When the dimer-reconstructed clean (100) surface of silicon, p(2×2) with buckled dimers (surface unit cell of 1.18 nm²) is calculated with r²SCAN+rVV10, the highest occupied state of the slab relative to the vacuum level is -5.34 eV and the E_CBM − E_vac of the slab is -4.99 eV.

When the etch step (*O)3Si(CH3) + HF(g) + H2O(g) → (*O)2SiF(CH3) + *OH + H2O(g) (HF breaking the Si-O back bond, with H2O as the proton's relay) on a-SiO2 (4.1 Si-CH3/nm²) (Si center with bond distances of 1.61, 1.64 and 1.66 Å to O and 1.84 Å to C before reaction, 1.66 Å bond cleaved, 1.45 nm² simulation cell) is calculated with r²SCAN+rVV10 (remark: one patch of a glass that a learned potential made; one site of one small amorphous model), the highest occupied level of the slab relative to the vacuum level before reaction is -7.25 eV, the slab conduction band minimum (CBM) including surface states, relative to vacuum, before reaction is -1.11 eV and the difference in outward supercell dipole between the transition state and the starting surface (TS minus surface) is -0.30 e Å.

We ran r²SCAN+rVV10 on the etch step (*N)2SiF2 + COF2(g) → (*N)SiF3 + *N(COF) (COF2 breaking the Si-N back bond; once the site has reacted with 1 HF; the site also has a dative bond to *NH2) on β-Si3N4(0001) with a mixed termination of 6.0 NH2 nm⁻² and 6.0 NH nm⁻² (1.50 nm² supercell) and found that its highest occupied level of the slab relative to the vacuum level before reaction is -4.59 eV, its slab conduction band minimum (CBM) including surface states, relative to vacuum, before reaction is -0.72 eV and its difference in outward supercell dipole between the transition state and the starting surface (TS minus surface) is -0.60 e Å.